compound & space group & system & method & remark & result \\
\hline
VLiO$_3$ & #15 & - & r2SCAN & - & mean atomic volume 12.9 Å³/atom \\
spinel Co$_2$ZnO$_4$ & - & temperature: 300, grain: 1000 & r2SCAN & - & κ$_L$ along c at 300 K (r2SCAN-BTE) 57.82 W/(m·K) \\
MnLi$_2$F$_4$ & #91 & - & r2SCAN+U & without LO-TO splitting & highest-frequency Γ mode without LO–TO splitting 526 cm-1 \\
DyHS & #129 & - & r2SCAN+rVV10 & - & mean atomic volume 15.1 Å³/atom \\
Mg2Ni3O8 & C2/m & - & r2SCAN+U & - & Γ$_{4ph}$/Γ$_{total}$ of heat-carrying phonons at 300 K (r2SCAN+U, BTE) 4.2 % \\
PbSn2TeSe2 & Pnma & - & r2SCAN+rVV10 & - & E$_{form}$ -0.45 eV per atom \\
HfScB$_4$ & #12 & - & PBEsol & - & volumetric mass density 7.56 g/cc; ΔE vs. competing phases 4 meV/atom; density of states at the Fermi level 0.21 per eV per atom \\
CdMgCs$_2$Br$_6$ & #225 & - & r2SCAN+rVV10 & - & K$_0$ 31 GPa \\
Si$_{14}$CP$_{12}$H$_4$ & #8 & - & r2SCAN & - & mean atomic volume 22.3 Å³/atom \\
Be$_4$Hf$_3$ScGe$_4$ & #187 & - & PBEsol & - & K$_0$ 134 GPa \\
ZrSrN$_2$ & #166 & temperature: 300 & Boltzmann equation in r2SCAN & - & average κ$_L$ at 300 K (BTE, r2SCAN) 4.46 W/(m·K); lowest principal lattice thermal conductivity at 300 K from the phonon Boltzmann equation with r2SCAN force constants 3.66 W/(m·K); ratio of maximum to minimum directional lattice thermal conductivity at 300 K from the Boltzmann transport equation with the r2SCAN functional 1.33; average relative linewidth ⟨Γ/ω⟩ at 300 K from the r2SCAN phonon Boltzmann equation 6.77 %; wave-like tunneling fraction of the lattice thermal conductivity at 300 K from the Boltzmann transport equation with r2SCAN 8.72 % \\
MgCu$_2$SiSe$_2$S$_2$ & #5 & - & r2SCAN & - & total magnetic moment per atom 0.00 μ_B/atom \\
AlBe$_3$CuO$_5$ & #156 & - & r2SCAN+U & - & K$_0$ 208 GPa \\
Al$_2$TlRbO$_4$ & #61 & temperature: 300 & Boltzmann equation in PET-MAD, on a structure that the potential relaxed and DFT didn't & - & average κ$_L$ at 300 K (MLIP, BTE) 1.70 W/(m·K); maximum directional lattice thermal conductivity κ$_{lat}$ at T = 300 K (BTE with MLIP force constants) 1.87 W/(m·K); MLIP-BTE phonon thermal conductivity at 300 K, minimised over all directions 1.52 W/(m·K); ratio of κ$_L$ along the most conductive direction to that along the least conductive at 300 K (Boltzmann transport, ML interatomic potential) 1.23; average lattice thermal conductivity without isotope scattering at 300 K from the Boltzmann transport equation with a machine-learned interatomic potential 1.70 W/(m·K); mean relative phonon linewidth at 300 K (BTE, machine-learning potential) 5.18 % \\
Ti2TaW & F-43m & - & r2SCAN & - & highest magnetic moment on any atom 0.98 Bohr magnetons; μ$_{0M}$ 0.35 T; magnitude of the spin polarisation P at the Fermi energy 30 %; FM stabilisation energy against the most favourable competing order 60 meV per magnetic atom \\
MgAg$_2$SiTe$_4$ & #121 & - & r2SCAN+rVV10 & - & K$_0$ 46 GPa \\
LuTe$_2$ & #164 & - & rev-vdW-DF2 & - & E$_{form}$ -0.93 eV per atom \\
GaKCs$_2$OS$_2$ & #14 & - & r2SCAN & - & K$_0$ 19 GPa \\
SnGeSi$_4$ & #10 & - & r2SCAN & - & mean atomic volume 23.0 Å³/atom \\
NbZr$_2$Te$_7$ & #139 & carriers: electrons & HSE06 & - & HSE06 conduction-band effective mass in the light-mass direction 0.34 m_e; HSE06 electron effective mass along the heaviest direction 1.13 m_e; assured DOS mass m$_d$* for electrons from HSE06 0.39 m_e; HSE06 Fermi surface complexity factor for electrons 3.6; assured n-type complexity factor calculated with the HSE06 hybrid functional 0.9; minimum vertical separation between the two lowest conduction bands near the CBM (HSE06) 0.64 eV \\
TiCuGd$_2$O$_6$ & #11 & - & r2SCAN, with HSE06's ε∞ & - & highest zone-centre vibrational frequency including the LO shift 735 cm-1; greatest of the three principal refractive indices 2.23 \\
Be$_9$Sb$_2$SiTe$_8$ & #25 & - & r2SCAN+rVV10 & - & volumetric mass density 4.99 g/cc; ΔE vs. competing phases 57 meV/atom; cohesive energy 3.58 eV per atom \\
K$_5$O$_2$Br$_3$ & #12 & - & BSE on r2SCAN & - & linear dichroism at the O 1s absorption edge 16.16 Mb; BSE depth of the lowest-energy O K-edge XAS peak below the CBM 3.2 eV \\
Na2Pt & Pn-3m & - & r2SCAN+rVV10 & - & mean atomic volume 39.2 Å³/atom \\